DFT results

Q: What does a photovoltaic cell's simulation (drift-diffusion, with HSE06's gap and AMSET on r2SCAN's bands) give for ZnIn2P2Te (Pmn21)?
A: The cell efficiency in sunlight is 18.7 %, the fill factor in sunlight is 79 %, the short-circuit current per watt in sunlight is 306 mA/W and the open-circuit voltage in sunlight is 0.78 V.

Q: What does a photovoltaic cell's simulation (drift-diffusion, with HSE06's gap and AMSET on r2SCAN's bands) give for CdIn2P2Te (Imm2) (light: sun, lifetime: 1, gap: HSE06, bands: semilocal)?
A: The cell efficiency in sunlight is 15.0 %, the open-circuit voltage in sunlight is 0.51 V, the short-circuit current per watt in sunlight is 404 mA/W and the fill factor in sunlight is 72 %.

Task: estimate the a photovoltaic cell's simulation (drift-diffusion, with HSE06's gap and AMSET on r2SCAN's bands) result for Ga4AlAs5 (I-4m2) (light: sun, lifetime: 1, gap: HSE06, bands: semilocal).
Answer: cell efficiency in sunlight 19.6 %, open-circuit voltage in sunlight 0.88 V, short-circuit current per watt in sunlight 278 mA/W and fill factor in sunlight 80 %

Task: estimate the a photovoltaic cell's simulation (drift-diffusion, with HSE06's gap and AMSET on r2SCAN's bands) result for HgIn2Te3I2 (C2) (light: sun, lifetime: 1, gap: HSE06, bands: semilocal).
Answer: cell efficiency in sunlight 16.2 %, open-circuit voltage in sunlight 1.02 V, short-circuit current per watt in sunlight 195 mA/W and fill factor in sunlight 81 %

Task: estimate the a photovoltaic cell's simulation (drift-diffusion, with HSE06's gap and AMSET on r2SCAN's bands) result for Ba4BiSbTe (I212121) (light: sun, lifetime: 1, gap: HSE06, bands: semilocal).
Answer: cell efficiency in sunlight 14.1 %, open-circuit voltage in sunlight 0.57 V, short-circuit current per watt in sunlight 339 mA/W and fill factor in sunlight 73 %

Task: estimate the a photovoltaic cell's simulation (drift-diffusion, with HSE06's gap and AMSET on r2SCAN's bands) result for chalcopyrite In0.5Al0.5As (light: sun, lifetime: 1, gap: HSE06, bands: semilocal).
Answer: cell efficiency in sunlight 19.1 %, open-circuit voltage in sunlight 0.86 V, short-circuit current per watt in sunlight 278 mA/W and fill factor in sunlight 80 %

Task: estimate the a photovoltaic cell's simulation (drift-diffusion, with HSE06's gap and AMSET on r2SCAN's bands) result for Ba2Sr2BiSbTe (I212121) (light: sun, lifetime: 1, gap: HSE06, bands: semilocal).
Answer: cell efficiency in sunlight 13.8 %, open-circuit voltage in sunlight 0.62 V, short-circuit current per watt in sunlight 303 mA/W and fill factor in sunlight 74 %

Task: estimate the a photovoltaic cell's simulation (drift-diffusion, with HSE06's gap and AMSET on r2SCAN's bands) result for Li2Mg4BiSbTe2 (Cm) (light: sun, lifetime: 1, gap: HSE06, bands: semilocal).
Answer: cell efficiency in sunlight 13.4 %, open-circuit voltage in sunlight 0.80 V, short-circuit current per watt in sunlight 217 mA/W and fill factor in sunlight 77 %

Q: What does a photovoltaic cell's simulation (drift-diffusion, with HSE06's gap and AMSET on r2SCAN's bands) give for HgZn2In4Se9 (P1)?
A: The cell efficiency in sunlight is 18.5 %, the fill factor in sunlight is 81 %, the short-circuit current per watt in sunlight is 243 mA/W and the open-circuit voltage in sunlight is 0.94 V.

Task: estimate the a photovoltaic cell's simulation (drift-diffusion, with HSE06's gap and AMSET on r2SCAN's bands) result for Ga5AlAs6 (P63cm) (light: sun, lifetime: 1, gap: HSE06, bands: semilocal).
Answer: cell efficiency in sunlight 19.0 %, open-circuit voltage in sunlight 0.81 V, short-circuit current per watt in sunlight 298 mA/W and fill factor in sunlight 79 %

Task: estimate the a photovoltaic cell's simulation (drift-diffusion, with HSE06's gap and AMSET on r2SCAN's bands) result for MgGaAlSnAs4 (I-4) (light: sun, lifetime: 1, gap: HSE06, bands: semilocal).
Answer: cell efficiency in sunlight 19.2 %, open-circuit voltage in sunlight 0.86 V, short-circuit current per watt in sunlight 278 mA/W and fill factor in sunlight 80 %

Q: What does a photovoltaic cell's simulation (drift-diffusion, with HSE06's gap and AMSET on r2SCAN's bands) give for LiMg3BiTe2 (Pmn21) (light: sun, lifetime: 1, gap: HSE06, bands: semilocal)?
A: The cell efficiency in sunlight is 12.3 %, the open-circuit voltage in sunlight is 0.56 V, the short-circuit current per watt in sunlight is 310 mA/W and the fill factor in sunlight is 70 %.